Simulation summary

* amorphous GaZnO_x (Ga/Zn = 5/1), Ga atom (bonded to 4 O; 2.79 Å from the defect) at interstitial H (charge -1; as H on metal; nearest metals Ga at 1.6 Å, Ga at 2.3 Å, Ga at 2.8 Å, Ga at 2.9 Å and Zn at 3.0 Å): LAK on r2SCAN geometries (remark: such values missed their lab check; a learned potential made the glass; usually not the lowest form at this charge) ⁷¹Ga quadrupolar coupling constant C_Q 12.4 MHz